Simulation summary

crystal & symmetry & case & method & work function φ [eV] \\
\hline
Li2CdAl & F-43m & (110) surface & r²SCAN & 4.0 \\
Mg$_6$Sn$_2$Sb & No. 164 & (11$\bar{2}$2) face & r²SCAN & 4.2 \\